CaAu2GeS2Se2 in C2 was studied in PBE0, where its computed band gap Eg equals 2.56 eV.

Ta₄TiCrFe₂ in P4/mmm was studied in MACE-MPA-0 (machine-learned potential) (remark: without LO-TO splitting), where its highest-frequency Γ mode without LO–TO splitting equals 283 1/cm.

Zr₄CrN₅ in R3̄m was studied in PET-OMat-S (machine-learned potential), where its shear modulus (VRH average) equals 134.0 GPa, its Hill-averaged Young's modulus equals 337.2 GPa, its elastic stiffness c11 equals 418.9 GPa, its elastic stiffness c12 equals 145.3 GPa, its elastic stiffness c13 equals 154.6 GPa and its elastic stiffness c33 equals 350.8 GPa.

Within DFT (PBEsol), dhcp Al in P63/mmc (+2.25% biaxial strain in the (0001) plane, other dimensions held) is found to have a D(E) averaged from about 0.2 eV below to about 0.2 eV above EF of 0.407 states/eV per atom, an avg. Fermi velocity vF of 12.91 10⁵ m/s, an E_strained − E_unstrained of 9.771 meV atom⁻¹ and a mean in-plane stress (negative in compression) of 3.857 GPa.